cubic GaMnCrMo [No. 216] by DFT-r2SCAN => permittivity at 633 nm (ε1) 11, permittivity at 633 nm (ε2) 25
cubic CrAl2S4 [No. 227] by DFT-r2SCAN => permittivity at 633 nm (ε1) 5.0, permittivity at 633 nm (ε2) 0.04
monoclinic Ga8Pd3Sr3 [No. 12] by DFT-r2SCAN => permittivity at 633 nm (ε1) -8.6, permittivity at 633 nm (ε2) 24
hexagonal Cu9Mn3Gd2P7 [No. 174] by DFT-r2SCAN => permittivity at 633 nm (ε1) 9.6, permittivity at 633 nm (ε2) 21
Cu4Zn3Ga2 [R-3m] by DFT-r2SCAN => permittivity at 633 nm (ε1) -8.8, permittivity at 633 nm (ε2) 14
Sr2PdCu6Si [R-3m] by DFT-r2SCAN => permittivity at 633 nm (ε1) -8.0, permittivity at 633 nm (ε2) 15
cubic InZnIrRh [No. 216] by DFT-r2SCAN => permittivity at 633 nm (ε1) 0.03, permittivity at 633 nm (ε2) 18
orthorhombic In3Ag3Ca [No. 59] by DFT-r2SCAN => permittivity at 633 nm (ε1) -14, permittivity at 633 nm (ε2) 16
monoclinic AcY2LaSe4 [No. 10] by r²SCAN+rVV10 => permittivity at 633 nm (ε1) -4.0, permittivity at 633 nm (ε2) 2.8
tetragonal Ti3Tb2Si4 [No. 92] by DFT-r2SCAN => permittivity at 633 nm (ε1) 5.0, permittivity at 633 nm (ε2) 17
hexagonal PtNi6V [No. 187] by DFT-r2SCAN => permittivity at 633 nm (ε1) -11, permittivity at 633 nm (ε2) 30
L12 zirconium trialuminide by DFT-r2SCAN => permittivity at 633 nm (ε1) -0.04, permittivity at 633 nm (ε2) 12
VCr [Imma] by DFT-r2SCAN => permittivity at 633 nm (ε1) 15, permittivity at 633 nm (ε2) 24
rhombohedral AuRhGe2 [No. 166] by DFT-r2SCAN => permittivity at 633 nm (ε1) 9.2, permittivity at 633 nm (ε2) 19
VRh2Ir [Amm2] by DFT-r2SCAN => permittivity at 633 nm (ε1) 6.5, permittivity at 633 nm (ε2) 64
tetragonal AlIr4Y2Ge3 [No. 115] by DFT-r2SCAN => permittivity at 633 nm (ε1) 0.86, permittivity at 633 nm (ε2) 16